compound & case & functional & distance from the Ag atom to its nearest neighbour, O (charge +2) [Å] & displacement of the Ag atom from the lattice site (charge +2) [Å] & distance from the Ag atom to its nearest neighbour, O (charge +1) [Å] & displacement of the Ag atom from the lattice site (charge +1) [Å] & distance from the Ag atom to its nearest neighbour, O (charge 0) [Å] & displacement of the Ag atom from the lattice site (charge 0) [Å] \\
\hline
normal spinel MgAl$_{2}$O$_{4}$ & silver at the magnesium position & HSE06 & 2.01 & 0.01 & 2.02 & 0.08 & 2.05 & 0.02 \\